{"compound": "double perovskite NbDySr2O6", "method": "r²SCAN", "remark": "4f levels left out", "energy above hull (E_hull) [meV per atom]": 0.0, "ρ [g/cm³]": 6.21}
{"compound": "Mn2NaFr3Cl8", "space_group": "P-3m1", "method": "r²SCAN+U+rVV10 shifted to the HSE06 gap", "n(E ⊥ c) at 589 nm": 1.67, "refractive index along the c axis at 589 nm": 1.70}
{"compound": "effenbergerite (CuBaSi4O10)", "method": "r²SCAN", "∂Eg/∂p [meV/GPa]": 10.8, "computed volume deformation potential of the band gap aV [eV]": -0.95, "computed aV (lowest direct gap) [eV]": -2.42, "logarithmic derivative of the magnetic moment with respect to volume": 0.02, "modulus of hydrostatic compression [GPa]": 88.1}
{"compound": "Ti2Eu2SrO7", "space_group": "I4/mmm", "method": "r²SCAN", "average volume per atom [Å³ per atom]": 12.7}